Computed values

- YAuSi [P6̄m2], (112̄0) face, 6.4 Å slab: r2SCAN+SOC E_surf 1.6 J/m2
- CrNi₄ [I4/m], (001) face, 3.4 Å slab: r²SCAN E_surf 2.2 J/m2
- Nb₂CuCS₂ [P3m1], (112̄0) face, 10.0 Å slab: vdW-DF3-opt1 (remark: doubtful: it includes the strain energy of another functional's geometry) E_surf 1.7 J/m2
- HfTi2Al4 [I4/mmm], (101) surface, 16.6 Å film: LDA (remark: doubtful: it includes the strain energy of another functional's geometry) E_surf 2.0 J/m2
- A15 Mo, (001) face, 10.6 Å slab: PET-MAD-S 1.6 (machine-learned potential) E_surf 3.0 J/m2; vs measured: Mo (phase not stated): mean surface energy = 2.63 J/m² (at melting point, in vacuum, zero creep)
- PdNiSn₄ [P4/mmm], (101) face, 11.0 Å slab: r²SCAN E_surf 0.6 J/m2
- Fe₂PtNi [R3̄m], (112̄0) face, 7.8 Å slab: MACE-MPA-0 (machine-learned potential) E_surf 2.0 J/m2
- TaNbPd [P4/nmm], (100) face, 6.5 Å slab: r²SCAN E_surf 2.7 J/m2
- TiZn₃ [P6₃/mmc], (0001) face, 6.4 Å slab: PET-OMAD-S (machine-learned potential) E_surf 1.6 J/m2
- V₄Ru₄Ir₅ [I4/m], (101) face, 10.5 Å slab: r²SCAN E_surf 3.2 J/m2
- CaCu₂Ge [P6₃/mmc], (101̄0) face, 10.7 Å slab: r²SCAN E_surf 1.3 J/m2
- V₃N₂ [R3̄c], (0001) face, 7.1 Å slab: r²SCAN E_surf 2.9 J/m2
- TiVGe [I4/mmm], (001) face, 13.8 Å slab: r2SCAN+D3(BJ) E_surf 2.2 J/m2
- La₂Cu₃Si [P6₃/mmc], (101̄0) face, 9.5 Å slab: PET-MAD-S 1.6 (machine-learned potential) E_surf 1.0 J/m2
- Sc₈PdCu₂ [C2/m], (110) face, 13.4 Å slab: PET-MAD-S 1.6 (machine-learned potential) E_surf 1.6 J/m2
- MgAgCl3 [P-31m], (10-10) surface, 11.4 Å film: PBEsol E_surf 0.2 J/m2
- Sr₄SnP [P4/mmm], (101) face, 17.4 Å slab: SevenNet-0 (machine-learned potential) E_surf 0.3 J/m2
- Ir₄Rh [I4/m], (110) face, 4.3 Å slab: r²SCAN E_surf 3.4 J/m2
- Ba2Pt6GeAs [R-3m], (11-20) surface, 6.7 Å film: r²SCAN E_surf 0.9 J/m2
- VPd [Pnma], (100) face, 9.2 Å slab: PBEsol E_surf 2.2 J/m2
- Ti₂Co₆B [Fm3̄m], (111) face, 8.4 Å slab: PET-OMat-S (machine-learned potential) E_surf 2.5 J/m2
- Hf₃Ti₂In₃ [P6₃/mcm], (101̄0) face, 14.2 Å slab: HSE12s (remark: doubtful: it includes the strain energy of another functional's geometry) E_surf 1.7 J/m2
- InGa₂Al₂Sb₅ [Cm], (010) face, 6.6 Å slab: PET-OMAD-S (machine-learned potential) E_surf 0.5 J/m2
- Co₃PdNi₂ [P6̄m2], (112̄0) face, 5.1 Å slab: PET-OMat-S (machine-learned potential) E_surf 2.1 J/m2
- Au₄Zn [R3̄m], (101̄1) face, 5.0 Å slab: HSE06 (remark: doubtful: it includes the strain energy of another functional's geometry) E_surf 0.8 J/m2
- BaHfS₃ [R3̄c], (101̄0) face, 8.1 Å slab: HSE06 E_surf 0.5 J/m2
- V₃CrMn [Cmcm], (001) face, 4.0 Å slab: PET-OMat-S (machine-learned potential) E_surf 2.8 J/m2
- LaPtAl [Pnma], (001) face, 11.7 Å slab: PET-OMAD-S (machine-learned potential) E_surf 1.3 J/m2
- Cu₂HgGeSe₂Te₂ [Fmm2], (110) face, 6.0 Å slab: r2SCAN+SOC (remark: doubtful: it includes the strain energy of another functional's geometry) E_surf 0.5 J/m2
- HfRh₂Al₅ [I4/mmm], (100) face, 10.1 Å slab: r²SCAN E_surf 2.0 J/m2
- ZrRuAl [P6̄2m], (101̄0) face, 14.7 Å slab: HSE12s (remark: doubtful: it includes the strain energy of another functional's geometry) E_surf 1.9 J/m2
- Zr₄Ag [I4/mmm], (001) face, 10.6 Å slab: PET-OMat-S (machine-learned potential) E_surf 1.5 J/m2